Calculated properties

[DFT (PBEsol)] CaCu₂Se₄Sn (I-4, No. 82): lattice constant a = 5.823 Å, c-axis lattice parameter = 11.97 Å
[DFT (PBEsol)] ScGaAl6N8 (C2/m): lattice constant a = 9.215 Å, lattice parameter b = 4.177 Å, c-axis lattice parameter = 8.230 Å, angle β between the conventional lattice vectors a and c = 116.5 °
[DFT (PBE)] Al₅As₂P₃ (R3m, No. 160): lattice constant a = 3.956 Å, c-axis lattice parameter = 48.46 Å, theoretical density = 2.865 g/cm^3, ⟨dNN⟩ = 2.406 Å, smallest interatomic separation = 2.386 Å
[DFT (PBE)] K₂NbO₆Ta (P4mm, No. 99): lattice constant a = 4.011 Å, c-axis lattice parameter = 8.220 Å
[DFT (r2SCAN)] Cd₆SbSn (P4/mmm, No. 123), Pb_{Cd} (next to 8 Cd and 2 Sb), 4.17% Pb: lattice constant a = 5.775 Å, c-axis lattice parameter = 5.933 Å, ⟨dNN⟩ (dopant site, 10-fold coordination) = 3.286 Å, relative change in volume per atom = 1.396 %
[DFT (PBEsol)] In₂PSb (Cm, No. 8): lattice constant a = 7.585 Å, lattice parameter b = 4.382 Å, c-axis lattice parameter = 14.59 Å, theoretical density = 5.319 g/cm^3, ⟨dNN⟩ = 2.637 Å, average distance d_avg from In to the 4 nearest atoms = 2.691 Å
[DFT (LDA)] N₄Nb₃Ta (Pmm2, No. 25), Sb_{Nb} (site 3 of 3), 16.7% Sb: lattice constant a = 2.938 Å, lattice parameter b = 5.776 Å, c-axis lattice parameter = 5.091 Å, ⟨dNN⟩ (dopant site, 6-fold coordination) = 2.352 Å, relative change in volume per atom = 2.838 %
[DFT (PBE)] AsGaInSb (P3m1, No. 156), Pb_{In} (next to 1 As and 3 Sb), 1 in 8: lattice constant a = 4.399 Å, c-axis lattice parameter = 14.46 Å, ⟨dNN⟩ (dopant site, 4-fold coordination) = 2.875 Å, relative change in volume per atom = 1.236 %
[DFT (PBE)] AsGaInP (Cm, No. 8), Te_{As} (next to 3 Ga and 1 In), 12.5% Te: lattice constant a = 13.82 Å, lattice parameter b = 4.174 Å, c-axis lattice parameter = 7.219 Å, ⟨dNN⟩ (dopant site, 4-fold coordination) = 2.782 Å, relative change in volume per atom = 2.668 %
[DFT (PBE)] Co₂O₅Sr₂ (P4/mmm, No. 123), Mn_{Co} (4-fold site), 25% Mn: lattice constant a = 5.612 Å, c-axis lattice parameter = 3.634 Å, ⟨dNN⟩ (dopant site, 4-fold coordination) = 1.888 Å, relative change in volume per atom = 1.189 %
[DFT (r2SCAN)] GeSi (P1, No. 1): lattice constant a = 3.927 Å, lattice parameter b = 6.792 Å, c-axis lattice parameter = 10.38 Å
[DFT (PBEsol)] AlAsGaN (P3m1, No. 156): lattice constant a = 3.566 Å, c-axis lattice parameter = 5.990 Å
[DFT (PBE)] S₃SeZn₄ (Amm2, No. 38), Cl_{Se}, 1 in 4: lattice constant a = 3.920 Å, lattice parameter b = 7.853 Å, c-axis lattice parameter = 11.11 Å, ⟨dNN⟩ (dopant site, 4-fold coordination) = 2.603 Å, relative change in volume per atom = 1.752 %
[DFT (PBE)] AlN₂Sc (P3m1, No. 156): lattice constant a = 3.341 Å, c-axis lattice parameter = 5.198 Å
[DFT (PBE)] CoNiPt (P3m1, No. 156): lattice constant a = 2.655 Å, c-axis lattice parameter = 6.315 Å
[DFT (PBE)] zirconium ruthenium phosphide (ZrRuP) (P31m, No. 157): lattice constant a = 6.472 Å, c-axis lattice parameter = 3.812 Å
[DFT (PBE)] Fe₄SeTe₃ (Fmm2, No. 42): lattice constant a = 7.175 Å, lattice parameter b = 7.191 Å, c-axis lattice parameter = 14.20 Å, theoretical density = 6.209 g/cm^3, ⟨dNN⟩ = 2.470 Å, average distance d_avg from Se to the 4 nearest atoms = 2.404 Å
[DFT (PBEsol)] Al₃AsIn₂P₄ (Imm2, No. 44): lattice constant a = 4.011 Å, lattice parameter b = 20.02 Å, c-axis lattice parameter = 5.661 Å
[DFT (r2SCAN)] HfTi3N2 (Amm2), As substituting for N (next to 1 Hf and 5 Ti), 1 in 8: lattice constant a = 3.168 Å, lattice parameter b = 7.089 Å, c-axis lattice parameter = 7.421 Å, ⟨dNN⟩ (dopant site, 6-fold coordination) = 2.391 Å, relative change in volume per atom = 6.202 %
[DFT (PBEsol)] GeSi₇ (R3, No. 146), under -1.5% of biaxial strain in the (0001) plane ({111} on the underlying cubic axes): lattice constant a = 9.270 Å, c-axis lattice parameter = 5.802 Å
[DFT (r2SCAN)] cooperite (platinum(II) sulfide): lattice constant a = 3.496 Å, c-axis lattice parameter = 6.111 Å, theoretical density = 10.10 g/cm^3, ⟨dNN⟩ = 2.322 Å, smallest interatomic separation = 2.322 Å [measured: a = 3.48, c = 6.11 Å (tetragonal, X-ray diffraction), density = 10.254 g/cm³ (cooperite, 298 K, X-ray diffraction)]
[DFT (r2SCAN)] Mo₂N₃Zr (Cmc2₁, No. 36): lattice constant a = 2.973 Å, lattice parameter b = 15.14 Å, c-axis lattice parameter = 5.757 Å, theoretical density = 8.335 g/cm^3, ⟨dNN⟩ = 2.176 Å, smallest interatomic separation = 2.129 Å
[DFT (PBEsol)] As2Se3, sheet: lattice constant a = 4.150 Å, lattice parameter b = 12.01 Å, vertical height h between the lowest and highest atoms = 2.931 Å
[PBE+D3(BJ)] NbWS4 (P-6m2), Cl substituting for S (next to 3 Nb), 6.25% Cl: lattice constant a = 3.220 Å, c-axis lattice parameter = 12.05 Å, ⟨dNN⟩ (dopant site, 3-fold coordination) = 2.531 Å, relative change in volume per atom = 0.253 %